According to r²SCAN+rVV10, the 180° ferroelectric domain wall parallel to (010) in the polar orthorhombic (Pca2_1) phase of ZrO2 (with the tetragonal pattern reversed and the polar layers shifted by half a cell, strained across the polar axis by +3% along a and 0% along b) has a mean bond distance around Zr atoms in the domain interior of 2.177 Å, a mean Zr bond length at the domain wall of 2.181 Å and a mean bond length l_av of Zr at the top of the barrier to domain-wall motion of 2.164 Å.